r2SCAN gives hexagonal Nb$_{2}$BSb in P6$_{3}$/mmc a formation enthalpy of -0.53 eV atom⁻¹. r2SCAN gives Zn3SnSe4 in I-42m a formation enthalpy of -0.59 eV atom⁻¹. PBEsol gives rhombohedral Cs$_{3}$KBeBi$_{2}$ in R3m a formation enthalpy of -0.28 eV atom⁻¹. BEEF-vdW predicts that NiPt2 in I4/mmm has a formation enthalpy of -0.07 eV atom⁻¹. HSE06 predicts that cubic Ba$_{4}$TeO$_{3}$ in Pm-3m (remark: doubtful: it includes the strain energy of another functional's geometry) has a formation enthalpy of -1.92 eV atom⁻¹. AM05 predicts that monoclinic ZnCd$_{5}$S$_{4}$Se$_{2}$ in Cm has a formation enthalpy of -0.60 eV atom⁻¹. r2SCAN+SOC predicts that monoclinic SrCaMgSe$_{3}$ in C2/c has a formation enthalpy of -1.99 eV atom⁻¹. r2SCAN+rVV10 predicts that tetragonal ordered CdS$_{0.2}$Te$_{0.8}$ in I-4 has a formation enthalpy of -0.57 eV atom⁻¹.